Calculated properties

With HSE03, we obtain for N4S3SeSr10 (P1) (-3% biaxial (010) strain at constant perpendicular cell length) a calculated direct band gap of 1.634 eV, a directional harmonic mean hole mass ⟨1/m_h*⟩⁻¹ of 1.890 m0, an E_strain of 19.07 meV atom⁻¹ and an avg. in-plane stress (+ = tension) of -4.255 GPa.
Calculations on MnNi3Pt (I4mm) with PBEsol+DMFT (remark: not the ground state) yield a largest local d moment surviving at long times in the paramagnet of 3.381 μ_B and a max. instantaneous d moment of 3.574 μ_B.
Calculations on AgNi2Sn (Ama2) with r2SCAN+rVV10 (remark: doubtful: it includes the strain energy of another functional's geometry) yield a formation energy from the elements of 0.06 eV atom⁻¹.
Calculations on Z-phase CrNTa with r2SCAN yield a ρ_calc of 12.37 g/cm^3, a ⟨d_NN⟩ of 2.109 Å, a lattice constant a of 2.996 Å, a lattice constant c of 7.387 Å and a mean first-shell distance at the Cr site of 2.089 Å.